{"compound": "Ru(0001) slab with a CHC adsorbate layer", "system": "1.02 nm² surface supercell", "method": "RPBE//rev-vdW-DF2", "remark": "at best metastable in rev-vdW-DF2; a forced packing, past saturation", "mean reaction energy per adsorbate for forming the adlayer from CH4(g) and H2(g), at 10.8 nm⁻² [eV]": 4.24}